First-principles data

When L10 TaIr is calculated with GGA-PBEsol, the incompressibility is 299 GPa.

When the (11-20) surface of CaIrGaAl (R3m) (8.5 Å film) is calculated with HSE06 hybrid DFT (remark: doubtful: it includes the strain energy of another functional's geometry), the specific surface energy is 1.3 J/m2.

When Bi_Mg in ordered Mg0.75Hg0.25S (P-43m) (1/12 substitution) is calculated with r2SCAN meta-GGA, the lattice parameter a is 5.788 Å, the mean dopant–neighbour distance over the 4 closest atoms is 2.716 Å and the volumetric strain based on volume per atom is 3.397 %.

We ran optPBE-vdW on the (100) facet of ZrPt7Si2 (I4/mmm) (6.0 Å thick layer) and found that its density of electronic states g(E) within roughly 0.2 eV on either side of the Fermi level is 0.593 states/eV per atom.

When neutral Ge_Ni in LaNiRuGe2 (I-4m2) (supercell of 25 atoms) is calculated with vdW-DF2, the density of electronic states g(E) within roughly 0.4 eV on either side of the Fermi level is 0.705 states/eV per atom.

We ran r2SCAN+rVV10 on Mn2SnF6 (P-31m) (remark: doubtful: it includes the strain energy of another functional's geometry) and found that its formation energy is -2.7 eV atom⁻¹.

When the (001) facet of indium orthotantalate (C2/m) (19.9 Å thick layer) is calculated with r2SCAN+D3(BJ), the specific surface energy is 1.3 J/m2.

When In_Al in Ni2Cu3Al3 (P-62m) (1/9 substitution) is calculated with GGA-PBEsol, the density of electronic states g(E) within roughly 0.4 eV on either side of the Fermi level is 0.295 states/eV per atom.

When Sr2Pt2Al3 (C2/m) is calculated with DFT-LDA, the density of electronic states g(E) within roughly 0.4 eV on either side of the Fermi level is 0.448 states/eV per atom.

When neutral As_C (next to 6 Zr) in ZrNbCAs (P-3m1) (32-atom simulation cell, with respect to the elemental phases) is calculated with MS0 (remark: doubtful: it includes the strain energy of another functional's geometry), the E_f is 1.4 eV.

When the (10-10) facet of Mg2RhSi (P63/mmc) (10.8 Å thick layer) is calculated with HSE06 hybrid DFT (remark: doubtful), the density of electronic states g(E) within roughly 0.2 eV on either side of the Fermi level is 0.316 states/eV per atom.

We ran HSE06 hybrid DFT on Cd_Ca (14-fold site) in Ca9Sn3O2 (P-3m1) (1/18 substitution) and found that its substitution energy is 2.0 eV.

When Fe4CoNi3B4 (Amm2) is calculated with GGA-PBEsol, the net magnetization is 0.7 μ_B/atom.

When the (110) facet of HfV2O6 (C2/m) (12.9 Å thick layer) is calculated with HSE06 hybrid DFT, the net magnetization is 0.2 μ_B/atom.

We ran MACE-MPA-0 (machine-learned potential) on TaRuNiSi3 (Cm) and found that its average volume per atom is 15 A^3/atom.

We ran PET-OMat-S (machine-learned potential) on the (101) facet of Zr4CoPt (P4/mcc) (8.3 Å thick layer) and found that its specific surface energy is 1.6 J/m2.